Computed values

* Rh(CH2CHCH2)2(ads) → Rh(CH2CHCH2)(CH2CHCH)(ads) + H(ads) on the Rh(111) surface: r2SCAN+rVV10//rev-vdW-DF2 (remark: the same calculation in rev-vdW-DF2 missed its lab check; the slab's lower magnetic state isn't used) Ea from the adsorbed reactant 0.27 eV